[r²SCAN+U+rVV10] monoclinic CaMn2Cl6 (C2/m): energy of formation = -1.98 eV/atom
[r²SCAN] AgNbO3 (R-3): energy of formation = -2.08 eV/atom